Compound & System & Theory & Length of the new N-H bond in the product [Å] \\
\hline
(0001) face of beta-Si$_3$N$_4$ bearing 6.0 fluorine atoms and 6.0 NH groups per square nanometer & etch step (*N)SiF3 + HF(g) + NH3(g) → *NH + NH3(g) + SiF4(g) (HF breaking the last Si-N back bond, with NH3 as the proton's relay; once the site has reacted with 2 HF), 1.50 nm² surface cell & r²SCAN+rVV10 & 1.01 \\